First-principles data

| Crystal | System | Theory | Maximum force opposing ejection of the Cl atom [eV/Å] | Chlorine height increase Δh at peak force [Å] | Polar angle of the outgoing velocity as the Cl comes free [deg] | Lateral kinetic energy of the Cl atom as it clears the surface [eV] | Kinetic energy in the slab upon escape of the chlorine atom [eV] | max atomic displacement (slab atoms, at the time of Cl escape) [Å] |
|---|---|---|---|---|---|---|---|---|
| initially clean Ru(0001) surface with Cl at a coverage of 15.9 × 10¹⁴ cm⁻² | recoil ejection of Cl from the surface, 3.496 eV primary knock-on atom Cl in the topmost position, 1 Cl–Ru bond to the slab, directed along the normal toward vacuum, 0.76 nm² cell, 0 K, one simulation | r2SCAN molecular dynamics | 1.96 | 0.84 | 52 | 0.31 | 0.32 | 1.07 |